First-principles data

Within r2SCAN+rVV10//rev-vdW-DF2, the surface reaction SiCl* + H* → HCl* + Si* on the Rh(100) surface (remark: the same calculation in rev-vdW-DF2 missed its lab check; the path's real top is probably higher; probably too high; only an estimate, as no saddle converged; a reactant or product has no intact minimum) is found to have an activation barrier from the separately adsorbed reactants of 2.03 eV.
the Langmuir–Hinshelwood step MoCl4* + B* → MoCl3* + BCl* on the (321) surface of Mo precovered with 16.2 B per nm² (slab cell with a surface area of 1.11 nm²) was studied in r2SCAN+rVV10//rev-vdW-DF2 (remark: the same calculation in rev-vdW-DF2 missed its lab check on clean surfaces' barriers; a pose with a barely broken bond is lower; an adsorbed state may be short-lived; it may split as it lands; the search may have missed a lower arrangement of the layer; only an estimate, as no saddle converged), where its activation barrier from the separately adsorbed reactants equals 0.15 eV.
Within r2SCAN+rVV10//rev-vdW-DF2, the reaction Ru(hfac)2(CO)2* + O* → Ru(hfac)2(CO)* + CO2* on Ru(0001) precovered with 5.0 O per nm² (1.59 nm² cell, hfac: hexafluoroacetylacetonate) (remark: the same calculation in rev-vdW-DF2 missed its lab check on clean surfaces' barriers; the barrier may be too high, as the path starts above the reactants' lowest state; a lower path, on which other bonds change too, may exist) is found to have an activation barrier from the separately adsorbed reactants of 2.11 eV.
Within RPBE//rev-vdW-DF2, the reaction Ir(C2H4)2(Cp)* + O* → Ir(C2H4)2* + cyclo[CH(O)CHCHCHCH]* on Ir(100) (remark: the path may rise further; a lower minimum lies just before the saddle; only an estimate, as no saddle converged) is found to have an activation barrier from the separately adsorbed reactants of 0.31 eV.